compound, space group, functional, shear modulus μ [GPa], Young's modulus (Y) [GPa]
Ra3CaO4, C2/m, r2SCAN, 34, 86
CrB-type HfAl, Cmcm, PBEsol, 78, 193
NbMnSi, P-62m, r2SCAN, 109, 266
In2WO6, P2_12_12_1, r2SCAN, 62, 164
RhAl31Bi16Sb16, C2, r2SCAN+rVV10, 26, 66
Ti7RuSi8O28, P1, r2SCAN+U, 72, 189
In3AlO6, Ia-3, r2SCAN+rVV10, 80, 209
HfFeSi2, Immm, r2SCAN, 114, 273